PBE0-D3(BJ) predicts that the gas-phase reaction Si(CH3)3(OC(CF3)(CHC(CF3)(O))) → Si(CH3)2(OC(CF3)(CHC(CF3)(O))) + CH3 has a molar enthalpy of reaction at 298 K of 137.1 kJ mol⁻¹ and a ΔS_reaction (T = 298 K, P = 1 bar) of 138 J/(mol K). CCSD(T)//ωB97X-D3(BJ) predicts that the homogeneous gas reaction SiBr4 + SiH2 → SiH2BrSiBr3 (bond insertion) has an enthalpy change from reactants to products at 298 K of -235.6 kJ mol⁻¹. r2SCAN-D4//PBE0-D3(BJ) predicts that the gas-phase reaction BiH2(vinyl) → BiH + C2H4 (remark: not checked against measurements; spin-orbit coupling is treated only roughly) has a reaction enthalpy change, ΔH_rxn (298 K) of -24.3 kJ mol⁻¹. PBE0-D3(BJ)//ωB97X-D3(BJ) predicts that the gas-phase reaction HfCp2Cl2 + B(OH)(OSiH3)2 → Hf(OB(OSiH3)2)Cp2Cl + HCl (second reactant: a molecular model of boron's hydroxyl; surface modeled: silica) (remark: not checked against measurements) has an enthalpy change from reactants to products at 298 K of 23.8 kJ mol⁻¹. PW6B95-D3(BJ)//ωB97X-D3(BJ) gives the gas-phase oxidative-addition pathway from Ir(CH2CHCH2)(CO)2 + SiH2Cl2 to IrH(CH2CHCH2)(SiHCl2)(CO)2 (remark: the same calculation in ωB97M-V missed its lab check on transition metals' reaction enthalpies) an enthalpy change from reactants to products at 298 K of -84.9 kJ mol⁻¹. ωB97M-V//PBE0-D3(BJ) predicts that the gas-phase reaction Al(C2H5)Br2 → Al(C2H5)Br + Br (remark: not checked against measurements) has a molar enthalpy of reaction at 298 K of 422.2 kJ mol⁻¹. rev-vdW-DF2//PBE0-D3(BJ) predicts that the gas-phase reaction Al(N(CH3)2)2(acac) → Al(N(CH3)2)2 + acac (acac: acetylacetonate) (remark: not checked against measurements) has a molar enthalpy of reaction at 298 K of 534.7 kJ mol⁻¹. PBE0-D3(BJ) gives the gas-phase reaction Rh(hfac)(chd) + NH3 → Rh(NH2)(chd) + Hhfac (chd: 1,3-cyclohexadiene, hfac: hexafluoroacetylacetonato) (remark: not checked against measurements) a reaction enthalpy change, ΔH_rxn (298 K) of 154.9 kJ mol⁻¹ and an entropy of reaction, ΔS_rxn (T = 298 K, P = 1 bar) of 51 J/(mol K). r2SCAN-D4//PBE0-D3(BJ) predicts that the gas-phase reaction SiClI3 → SiClI2 + I has a molar enthalpy of reaction at 298 K of 261.5 kJ mol⁻¹. PBE0-D3(BJ) predicts that the gas-phase reaction Ta(OEt)5 + NH3 → Ta(NH2)(OEt)4 + EtOH (remark: not checked against measurements) has a reaction enthalpy change, ΔH_rxn (298 K) of 46.7 kJ mol⁻¹ and an entropy of reaction, ΔS_rxn (T = 298 K, P = 1 bar) of 29 J/(mol K). PBE0-D3(BJ) gives the gas-phase reaction AlH2(EtCp) → AlH2(CH3) + cyclo[C(CH2)CHCHCHCH] (remark: not checked against measurements) a molar enthalpy of reaction at 298 K of 176.8 kJ mol⁻¹ and a ΔS_reaction (T = 298 K, P = 1 bar) of 179 J/(mol K). PBE0-D3(BJ) predicts that the gas-phase reaction Sb(OiPr)3 → SbH(OiPr)2 + Me2CO (remark: not checked against measurements) has a reaction enthalpy change, ΔH_rxn (298 K) of 106.8 kJ mol⁻¹ and an entropy of reaction, ΔS_rxn (T = 298 K, P = 1 bar) of 190 J/(mol K). r2SCAN-D4//ωB97X-D3(BJ) predicts that the gas-phase reaction Ru(chd)(CO)2 + Si(OH)(OSiH3)3 → RuH(OSi(OSiH3)3)(chd)(CO)2 (second reactant: a molecular model of a lone silanol; surface modeled: silica; chd: 1,3-cyclohexadiene) (remark: not checked against measurements; the path may end in a higher isomer of the product) has an enthalpy change from reactants to products at 298 K of -42.7 kJ mol⁻¹. r2SCAN-D4//ωB97X-D3(BJ) gives the gas-phase reaction MoOF4 + Si(OOH)(OSiH3)3 → MoO(OOSi(OSiH3)3)F3 + HF (second reactant: a molecular model of a hydroperoxide; surface modeled: silica) (remark: not checked against measurements; the new group bends back onto the metal, which a surface may not allow) an enthalpy change from reactants to products at 298 K of 3.0 kJ mol⁻¹. PBE0-D3(BJ) gives the gas-phase reaction AlMe2(NHMe) → AlHMe2 + HN=CH2 (remark: not checked against measurements) a reaction enthalpy change, ΔH_rxn (298 K) of 213.2 kJ mol⁻¹ and an entropy of reaction, ΔS_rxn (T = 298 K, P = 1 bar) of 154 J/(mol K). r2SCAN-D4//ωB97X-D3(BJ) predicts that the gas-phase abstraction SiH2Cl2 + CF3 → SiHCl2 + CHF3 has an enthalpy change from reactants to products at 298 K of -56.3 kJ mol⁻¹. RPBE//PBE0-D3(BJ) gives the gas-phase reaction CH3N(CH3)CHO → CH3N(CH3)CO + H (remark: not checked against measurements) a molar enthalpy of reaction at 298 K of 364.3 kJ mol⁻¹. ωB97M-V//ωB97X-D3(BJ) predicts that the gas-phase reaction CoCp(CO) + Si(NH2)4 → CoH(NHSi(NH2)3)Cp(CO) (second reactant: a molecular model of an amino group; surface modeled: silicon nitride) (remark: not checked against measurements) has an enthalpy change from reactants to products at 298 K of 58.7 kJ mol⁻¹, a reaction Gibbs energy ΔrG at 100 °C and 1 bar of 129.0 kJ mol⁻¹, a reaction Gibbs energy ΔrG at 200 °C and 1 bar of 148.7 kJ mol⁻¹, a reaction Gibbs energy ΔrG at 300 °C and 1 bar of 168.4 kJ mol⁻¹ and a reaction Gibbs energy ΔrG at 400 °C and 1 bar of 188.0 kJ mol⁻¹. CCSD(T)//ωB97X-D3(BJ) predicts that the gas-phase conversion of Ir(CH2CHCH2)(CO)3 to Ir(SiH3)(CO)3 via silylation by SiH4 with release of CH3CHCH2 (remark: not checked against measurements) has an enthalpy change from reactants to products at 298 K of -14.1 kJ mol⁻¹. r2SCAN+rVV10//PBE0-D3(BJ) gives the gas-phase reaction Al(acac)(CH3)2 → Al(acac)(CH3) + CH3 (acac: acetylacetonate) (remark: not checked against measurements) a molar enthalpy of reaction at 298 K of 307.6 kJ mol⁻¹. ωB97M-V//ωB97X-D3(BJ) predicts that the gas-phase oxidative addition Ir(EtCp) + CH3CH2I → Ir(C2H5)(EtCp)I (remark: this method missed its lab check on transition metals' reaction enthalpies; strong spin-orbit coupling is left out) has an enthalpy change from reactants to products at 298 K of -380.7 kJ mol⁻¹, a reaction Gibbs energy ΔrG at 100 °C and 1 bar of -305.0 kJ mol⁻¹, a reaction Gibbs energy ΔrG at 200 °C and 1 bar of -283.9 kJ mol⁻¹, a reaction Gibbs energy ΔrG at 300 °C and 1 bar of -262.9 kJ mol⁻¹ and a reaction Gibbs energy ΔrG at 400 °C and 1 bar of -241.9 kJ mol⁻¹. r2SCAN-D4//PBE0-D3(BJ) gives the gas-phase reaction La(OtBu)3 → La(OH)(OtBu)2 + Me2C=CH2 (remark: not checked against measurements) a reaction enthalpy change, ΔH_rxn (298 K) of 71.5 kJ mol⁻¹. r2SCAN+rVV10//PBE0-D3(BJ) predicts that the gas-phase reaction cyclo[CHCHCHCHCHCHCHCH] → cyclo[CCHCHCCHCHCHCH] + H2 (remark: not checked against measurements) has a molar enthalpy of reaction at 298 K of 269.3 kJ mol⁻¹. r2SCAN-D4//PBE0-D3(BJ) predicts that the gas-phase reaction Pt(acac)2 + HF → PtF(acac) + Hacac (acac: acetylacetonato) (remark: not checked against measurements) has a reaction enthalpy change, ΔH_rxn (298 K) of 192.8 kJ mol⁻¹.